Calculated properties

transition-state theory on optB88-vdW//r2SCAN+rVV10 gives the reaction MoCl5 → MoCl4* + Cl* on bare amorphous Al2O3 (1.11 nm² cell, gas at 10 Pa) (remark: r2SCAN+rVV10 missed its lab check on sticking probabilities; an upper limit; no saddle was found; one patch of a glass that a learned potential made) a log10 of the reaction probability at 250 °C of 0.0.

ωB97X-D3(BJ) predicts that an intermediate in the gas-phase ligand-exchange reaction TiF₄ + Al(CH₃)₃ → Ti(CH₃)F₃ + Al(CH₃)₂F (on the singlet surface, new bonds made with the old ones still present) has a S − ΣS(free reactants) at 298 K, 1 bar of -163.5 J/(mol K) and a total Hirshfeld charge of the reactant 1 fragment of -0.14 e.

LC-ωPBE-D3(BJ)/SMD//B3LYP-D4 with no outer waters gives the aqueous conversion of [Sn(NH2OH)(H2O)5]²⁺ (distorted pentagonal pyramidal, singlet, ligand bound by 1 O on N, protonated at amine N) to [Sn(NH2OH)(H2O)3]²⁺ (seesaw, singlet, ligand bound by 1 O on N, protonated at amine N) (balanced by liquid water; ligand, in any protonation state: hydroxylamine) (remark: not checked against measurements) a standard Gibbs energy change (ΔG°, 25 °C) of -14.0 kJ/mol.

r2SCAN meta-GGA predicts that a regular Si-Si bond with added 2 F near the interface of nitrided SiO2 on Si(001) (located in Si, interface 1 at a distance of 1.2 Å) (remark: one site in one model; not checked against measurements) has a binding energy (positive if bound) relative to 2 separate atoms of interstitial F 8.7 Å into the Si (Fermi level at the VBM of Si) of 3.46 eV, a binding energy (positive if bound) relative to 2 separate atoms of interstitial F 8.7 Å into the Si (Fermi level at mid-gap of Si) of 4.22 eV and a binding energy (positive if bound) relative to 2 separate atoms of interstitial F 8.7 Å into the Si (Fermi level at the CBM of Si) of 4.24 eV.

RPBE predicts that an O vacancy near the interface of HfO2/SiO2 on Si0.75Ge0.25(001) strained to Si (0.7 Å into the amorphous SiO2 from interface 1, the upper (001) face of Si0.75Ge0.25 against SiO2, total charge 0, reaction: Si-Si + H2 → Si-H + H-Si) (remark: one path at one site in one model; the reactants have a lower arrangement; not checked against measurements) has a ΔE_IS vs. neutral site + H₂(g) of 0.78 eV.

PBEsol + harmonic transition-state theory on rescaled r2SCAN geometries and vibrations predicts that diffusion of interstitial N in Pt (Fm3̄m, #225) (remark: the same calculation in r2SCAN missed its lab check on diffusivities; run without spin, though r2SCAN would give the crystal moments) has a log10 of the diffusion coefficient in m²/s at 100 °C of -29.8, a log10 of the diffusion coefficient in m²/s at 400 °C of -19.3, a log10 of the diffusion coefficient in m²/s at 800 °C of -14.4, an activation energy for diffusion from the Arrhenius slope at 400 °C of 1.76 eV and a base-10 logarithm of the Arrhenius prefactor for diffusion in m²/s at 400 °C of -6.2.

rev-vdW-DF2 predicts that ring-C6 adsorbed on Mo(321) (ring-C6: a ring of bare carbon atoms) has a shortest adsorbate-to-substrate C–Mo bond distance of 2.17 Å and a longest C-C bond length in the adsorbate of 1.51 Å.

r2SCAN meta-GGA predicts that the O–Te complex (Oᵢ–Te_Si) in Si (charge +2, C1 but nearly Cs symmetry, local vibrational mode: the highest of 2, an asymmetric Si-O-Si stretch) has a harmonic vibrational frequency of 1149 cm⁻¹, a harmonic mode frequency ω (64-site supercell, Brillouin zone sampled at one point) of 1132 cm⁻¹ and a ¹⁸O-labelled mode wavenumber in the harmonic approximation (label replacing the ¹⁶O of the defect) of 1097 cm⁻¹.

HSE06 on r2SCAN geometries gives a Ga atom (bonded to 5 O; 3.51 Å from the defect) at an O vacancy (charge +2; the missing O was bonded to 3 Ga; nearest metals Ga at 2.4 Å, Ga at 2.5 Å, Ga at 2.6 Å, Ga at 3.5 Å and Ga at 3.5 Å) in amorphous Ga2O3 (remark: such values missed their lab check; a learned potential made the glass; includes a lasting rearrangement of the glass) a ⁷¹Ga quadrupolar coupling constant C_Q of 16.3 MHz.

scalar-relativistic r2SCAN predicts that a two-atom system of uncharged Se and Sb in free space (lowest electronic state found, classical scattering, repulsive part of the potential, Sb projectile on a stationary Se target, lab-frame energy) (remark: not checked against measurements) has a nuclear stopping power per unit atomic number density at 254 eV of 596 eV Å², a nuclear stopping power per unit atomic number density at 763 eV of 1130 eV Å², a nuclear stopping power per unit atomic number density at 2542 eV of 2100 eV Å² and a nuclear stopping power per unit atomic number density at 7625 eV of 3290 eV Å².

HSE06 hybrid DFT gives missing O atom with 2 H atoms added, near the boundary of amorphous HfO₂ on amorphous InGa₃Zn₂O₈ (at a depth of 1.4 Å in amorphous InGa₃Zn₂O₈ from interface 1) (remark: one site in one model; the passivant doesn't stay bonded at the defect) a total spin magnetization in charge state 0 of 0.00 Bohr magnetons.

ωB97M-V//PBE0-D3(BJ) gives the gas-phase reaction Bi(OEt)3 → BiH(OEt)2 + MeCHO (remark: not checked against measurements) a Δ‡H at 298 K (one step) of 158.3 kJ/mol, a Gibbs activation energy of the one-step reaction at 298 K and 1 bar of 162 kJ/mol, a Gibbs activation energy of the one-step reaction at 500 K and 1 bar of 164 kJ/mol and a Gibbs activation energy of the one-step reaction at 700 K and 1 bar of 166 kJ/mol.

transition-state theory on rev-vdW-DF2//r2SCAN+rVV10 predicts that the reaction O-H* + Ru(EtCp)2 → O-Ru(EtCp)* + EtCpH (Ru(EtCp)2 = bis(ethylcyclopentadienyl)ruthenium) at a full inhibitor layer of trimethoxy(propyl)silane (bound by Si(nPr)(OMe)3 + H* → SiC5H13O2* + CH4O; 2.5 per nm²), less one molecule per cell, on amorphous HfO2 with 6.7 OH per nm² (1.19 nm² cell, gas at 10 Pa) (remark: not checked against measurements; a surface atom is drawn up, over an unknown barrier; an unconfirmed saddle; one patch of a glass that a learned potential made; the separated products may be too high; with estimated vibrations) has a lg(r_net / s⁻¹) per site, competing pathways excluded, T = 150 °C of -31.1, a lg(r_net / s⁻¹) per site, competing pathways excluded, T = 250 °C of -24.5 and a lg(r_net / s⁻¹) per site, competing pathways excluded, T = 350 °C of -20.4.

optB86b-vdW on r2SCAN geometries predicts that diffusion of interstitial Al in ZrB₂ (zirconium boride) (P6/mmm, #191) (remark: not checked against measurements) has an energy of the true interstitial relative to the lowest-energy configuration, in which it occupies a host site of 3.62 eV.

r2SCAN+rVV10 predicts that a C atom (in C3H10NOSi; bonded to 3 H and Si) of the adsorbed product of the step O-SiMe2(NMe2)* + H2O → O-SiMe(NMe2)(OH)* + CH4 (earlier: SiMe2(NMe2)2 binds at O-H and loses NMe2 as HNMe2) on α-cristobalite SiO₂(101) surface with 4.9 single silanol groups per nm² (adsorption density 0.61 nm⁻²) (remark: the product may have lower forms) has a C-H bond distance of 1.09 Å, a C-Si bond distance of 1.84 Å and a height h above the top non-H atom of the adsorbate-free slab of 2.8 Å.

rev-vdW-DF2 predicts that the Si-terminated TiSi(210) slab with Ti(CH₃NCH₂) adsorbed (bulk axes b < c < a) has a q_ads (Bader) of 0.28 e, a work function shift on adsorption at 1 adsorbate per 0.97 nm² of -0.86 eV and a wavenumber of the stiffest harmonic adsorbate mode of 3036 cm⁻¹.